First-principles data

| formula | symmetry | method | atomic volume [Å3/atom] |
|---|---|---|---|
| HfAgGe2 | P4/nmm | r2SCAN meta-GGA | 17.7 |
| AgMg$_{2}$ | P-62m, hexagonal | r2SCAN meta-GGA | 19.5 |
| Sn$_{3}$Zn$_{8}$Ca$_{3}$ | Immm, orthorhombic | r2SCAN meta-GGA | 20.6 |
| WInYO$_{6}$ | P4$_{2}$nm, tetragonal | r2SCAN meta-GGA | 12.9 |
| Sc4SiN2S | P-6m2 | r2SCAN meta-GGA | 14.7 |
| Fe3AgN | Pm-3m | r2SCAN meta-GGA | 11.7 |
| UIn$_{2}$BaBr$_{8}$ | P2/m, monoclinic | r2SCAN+U | 41.0 |
| BaPtBi3 | Pmn21 | r2SCAN+rVV10 | 30.8 |
| GaIn$_{2}$Ir$_{2}$NiTi$_{3}$ | Amm2, orthorhombic | r2SCAN meta-GGA | 15.9 |
| Sc6NiPd5 | Immm | r2SCAN meta-GGA | 17.5 |
| BeGaVO4 | Cmcm | r2SCAN+U | 9.4 |
| Ba2Cu2CrF12 | P-1 | r2SCAN+U | 13.3 |
| Au$_{2}$RhZr | P4/nmm, tetragonal | r2SCAN meta-GGA | 17.3 |
| Tl2LaNpSe4 | P2/m | r2SCAN+rVV10 | 30.9 |
| LaIrIn4Ga | P4/mmm | r2SCAN meta-GGA | 23.4 |
| Ce3In | Pm-3m | r2SCAN meta-GGA | 29.4 |